DFT results

At the BEEF-vdW level, a neutral Va_{Ti} center in NaO4Ti2 (Fd-3m) (28-atom supercell, referenced to the pure elements) (remark: doubtful: it includes the strain energy of another functional's geometry) shows an E_f of 2.9 eV.
According to PET-OMat-S (machine-learned potential), a neutral Va_{In} center in GaInN2Sc4 (P-6m2) (32-atom supercell, referenced to the pure elements) has an E_f of 1.8 eV.
At the vdW-DF-cx level, a neutral Ti_{Rh} center in Co2RhTi (P4/mmm) (32-atom supercell, referenced to the pure elements) (remark: doubtful: it includes the strain energy of another functional's geometry) shows an E_f of 0.4 eV.
At the PBEsol level, a neutral Ba interstitial in BaMgAgGa (R3m) (32-atom cell, from the pure elements) shows an E_f of 1.2 eV.
According to SevenNet-0 (machine-learned potential), a neutral Se vacancy (site 2 of 5) in Hg2Zn3Se5 (Cm) (30-atom cell, from the pure elements) has an E_f of 1.2 eV.
According to r2SCAN+D3(BJ)-ATM+SOC, a neutral Nb-on-Hf antisite in HfNb2VC4 (I4/mmm) (32-atom cell, from the pure elements) (remark: doubtful: it includes the strain energy of another functional's geometry) has an E_f of 0.8 eV.
At the r2SCAN+rVV10 level, a neutral Va_{Ge} center (next to 4 Sn) in ordered Si0.5Ge0.2Sn0.3 (Imm2) (30-atom supercell, referenced to the pure elements) shows an E_f of 1.4 eV.
According to MACE-MPA-0 (machine-learned potential), a neutral Va_{Cd} center in CdZr (P4/nmm) (36-atom host supercell, Cd-rich regime) has an E_f of 1.2 eV.
According to r2SCAN, a neutral Va_{Zn} center (next to 1 As and 3 Br) in AsBr2IZn3 (Pm) (28-atom supercell, referenced to the pure elements) has an E_f of 2.5 eV.
According to PBEsol, a neutral Au_{Cu} center (next to 2 Ag, 3 Au, 2 Cu and 3 Sn) in AgAu3Cu2Sn2 (Pm) (32-atom supercell, referenced to the pure elements) has an E_f of -0.2 eV.
At the HSE06 level, a neutral Se vacancy (site 2 of 3) in ZnGa2SSe3 (P1) (35-atom cell, from the pure elements) (remark: doubtful: it includes the strain energy of another functional's geometry) shows an E_f of 2.7 eV.
At the HSE06 level, a neutral Ag vacancy (next to 7 Ag, 2 Au and 3 Pd) in PdAuAg4 (C2/m) (36-atom cell, from the pure elements) (remark: doubtful: it includes the strain energy of another functional's geometry) shows an E_f of 0.9 eV.
According to OFR2, a neutral Cu interstitial in Ca2PdH4 (I4/mmm) (35-atom cell, from the pure elements) (remark: doubtful: it includes the strain energy of another functional's geometry) has an E_f of 1.1 eV.
At the rSCAN level, a neutral Al_{Pt} center in AlPtTa (F-43m) (24-atom supercell, referenced to the pure elements) (remark: doubtful: it includes the strain energy of another functional's geometry) shows an E_f of 5.3 eV.
According to r2SCAN-L, a neutral Pt vacancy (8-fold site) in Pt3NiAl4 (P4/mmm) (32-atom cell, from the pure elements) (remark: doubtful: it includes the strain energy of another functional's geometry) has an E_f of 1.1 eV.
At the HSE06 level, a neutral Cu_{Sn} center (site 1 of 3) in Au2Cu3InSn6 (P-3m1) (36-atom supercell, referenced to the pure elements) (remark: doubtful: it includes the strain energy of another functional's geometry) shows an E_f of 0.0 eV.